Computed values

We ran VASP (r2SCAN) with the Fermi model on 32 nm Si layer doped with 6×10²⁰ cm⁻³ P on a substrate doped with 3×10¹⁷ cm⁻³ B after annealing at 1220 °C for 0.005 s and found that its drive-in is 13.8 nm, its resistance per square is 138 Ω/sq, its junction steepness is 1.07 nm/decade and its surface concentration of electrically active dopant is 30.6 10¹⁹ cm⁻³. We ran our DFT code (PBEsol) on the junction formed by annealing 20 nm of Si containing 5×10¹⁹ cm⁻³ P over a background doping of 1×10¹⁷ cm⁻³ In for 0.05 s at 1200 °C and found that its drive-in is 7.53 nm, its resistance per square is 851 Ω/sq, its junction steepness is 1.53 nm/decade and its surface concentration of electrically active dopant is 5.00 10¹⁹ cm⁻³. We ran VASP (r2SCAN) with the Fermi model on the annealed (1250 °C/0.05 s) Si stack of 20 nm at 5×10²⁰ P/cm³ over 3×10¹⁸ Ga/cm³ and found that its drive-in is 52.2 nm, its resistance per square is 126 Ω/sq, its junction steepness is 5.20 nm/decade and its surface concentration of electrically active dopant is 21.4 10¹⁹ cm⁻³. We ran VASP (r2SCAN) with the Fermi model on 35 nm of Si with 5×10²⁰ cm⁻³ As on 1×10¹⁷ cm⁻³ In, after 0.02 s at 1235 °C and found that its drive-in is 9.32 nm, its resistance per square is 175 Ω/sq, its junction steepness is 1.01 nm/decade and its surface concentration of electrically active dopant is 18.4 10¹⁹ cm⁻³. When Si:As (20 nm, 1×10²¹ cm⁻³) on Si:B (1×10¹⁸ cm⁻³) annealed 0.04 s at 1250 °C is calculated with VASP (r2SCAN) with the Fermi model, the drive-in is 14.4 nm, the resistance per square is 246 Ω/sq, the junction steepness is 1.79 nm/decade and the surface concentration of electrically active dopant is 19.3 10¹⁹ cm⁻³. When 20 nm of Si with 4×10²⁰ cm⁻³ Sb on 1×10¹⁸ cm⁻³ Ga, after 0.16 s at 1200 °C is calculated with VASP (r2SCAN) with the Fermi model, the drive-in is 8.72 nm, the resistance per square is 953 Ω/sq, the junction steepness is 2.06 nm/decade and the surface concentration of electrically active dopant is 3.71 10¹⁹ cm⁻³.